Calculated properties

## Pd9HfMg2 [P4/mmm], neutral V_Pd (site 2 of 4), 48-atom supercell, elemental reference states
DFT (PBEsol) results
formation energy: 1.49 eV

## Bi5SbS3Te6 [Cm], freestanding sheet, number of layers: 2
HISS+SOC results
remark: doubtful: the gap is so narrow that the bands may be crossed or inverted
computed E_gap: 0.10 eV

## IrAl2 [P-62m], (10-10) surface, 6.1 Å film
r²SCAN+SOC results
remark: doubtful: it includes the strain energy of another functional's geometry
surface energy per unit area: 1.95 J m-2

## ZrYAs [I4/mmm], neutral V_Zr, cell size N_atoms = 30
HISS results
N(E) within ~0.4 eV of E_F: 0.649 states/eV per atom

## CdCu2O4 [I4_1/a]
DFT (PBEsol) results
K_0: 144 GPa

## Hg2U(11-20) [P6/mmm], t_film = 7.6 Å
DFT (PBEsol) results
average nearest-neighbor distance ⟨d_NN⟩: 2.950 Å
film thickness measured between the outermost atomic centers: 5.340 Å
separation of the closest pair of atoms: 2.950 Å

## Co3Si [I4/mcm], Ga substituting for Si, 1 in 8
PBEsol+DMFT results
largest long-lived d-shell local moment in the paramagnetic state: 0.416 μB
largest instantaneous d-shell magnetic moment: 1.472 μB

## Ag2Ba3 [R-3], Li_Ag, 1 out of 12
PET-OMAD-S (machine-learned potential) results
ΔE_sub: 0.55 eV

## GaCu2Ni3(100) [Cmmm], t_film = 11.0 Å
r2SCAN meta-GGA results
surface energy per unit area: 2.03 J m-2

## Ag4TeO4S [P213], Mn substituting for Ag (6-fold site), 1 in 16
MS1 results
remark: doubtful: the moment doesn't fit the electron count, so bands are partly filled on this k-mesh
net spin magnetic moment per cell: 4.25 μB
maximum atom-resolved spin moment: 4.308 μB

## InIrY2(110) [P4/mmm], t_film = 7.3 Å
r²SCAN+SOC results
remark: doubtful: it includes the strain energy of another functional's geometry
surface energy per unit area: 1.13 J m-2

## Al6CuRu3(010) [Amm2], t_film = 8.7 Å
r2SCAN meta-GGA results
work function φ: 4.68 eV

## NaZnAsO4 [I-4], (100) surface, 5.1 Å film
DFT (PBEsol) results
surface energy per unit area: 0.35 J m-2

## Nb8Pd [Fmmm], (001) surface, 20.6 Å film
OFR2 results
work function φ: 4.53 eV

## Nb2TaHfC4(11-20) [R3m], t_film = 4.8 Å
r2SCAN meta-GGA results
N(E) within ~0.2 eV of E_F: 0.494 states/eV per atom

## IrFe5(110) [P4/mmm], t_film = 7.9 Å
r2SCAN meta-GGA results
work function φ: 4.93 eV